Calculated properties

crystal, case, functional, remark, result
bare Ti(0001), "C atom (bonded to 6 Ti of the surface) of reacted Mo(CO)6 (split into C4MoO4 (on Ti), C (on Ti), O (on Ti) and CO (on Ti)), coverage 0.84 per nm²", RPBE ΔSCF on r²SCAN+rVV10 geometries, not checked against measurements; other products may be lower, C 1s core-level shift (work function of the adsorbate-free surface added) with respect to C bound to O and Mo in gaseous molybdenum hexacarbonyl -6.72 eV
bare monoclinic-phase ZrO₂ (1̄11) substrate, "C atom (bonded to 3 H and C; 2.1 Å above the adsorbate-free surface's top heavy atom; one of 2 alike) of intact adsorbed GaEt3, at a coverage of 0.75/nm²", HSE06 ΔSCF on r²SCAN+rVV10 geometries, not checked against measurements, C 1s core-level shift (CLS) referenced to the C atom with 3 H and one C as neighbors in an isolated GaEt3 molecule -1.16 eV
"hydroxylated α-cristobalite SiO₂(101) (single silanols, 4.9 OH/nm²)", "C atom (in C12H14O3Y; bonded to H, 2 C and Y; one of 6 alike) of the adsorbed product of the step O-Y(MeCp)2* + O3 → O-Y(MeCp)(MeCpO3)* (earlier: Y(MeCp)3 binds at O-H and loses MeCp as MeCpH), at a coverage of 0.61/nm²", r²SCAN ΔSCF on r²SCAN+rVV10 geometries, not checked against measurements; the product may have lower forms, "core-level C 1s binding-energy shift (relative to C bonded to H, 2 C and Y in gaseous Y(MeCp)3, C-C 1.41 Å, C-Y 2.72 Å) -0.18 eV; initial-state part of the C 1s shift (relative to C bonded to H, 2 C and Y in gaseous Y(MeCp)3, C-C 1.41 Å, C-Y 2.72 Å) 0.28 eV; final-state (screening) part of the C 1s shift (relative to C bonded to H, 2 C and Y in gaseous Y(MeCp)3, C-C 1.41 Å, C-Y 2.72 Å) -0.46 eV"
OH-terminated m-HfO₂(001) (7.6 bridging OH nm⁻²), "C atom (in C11H24HfN3; bonded to 3 H and N; C-N 1.46 Å; one of 4 alike) of reacted HfCp(NMe2)3 (turned into C11H24HfN3 (with H from the slab, on Hf and O)), at a coverage of 0.95/nm²", PBEsol ΔSCF on r²SCAN+rVV10 geometries, not checked against measurements; other products may be lower, XPS C 1s chemical shift referenced to C bonded to 3 H and one N in gaseous tris(dimethylamido)cyclopentadienylhafnium 0.16 eV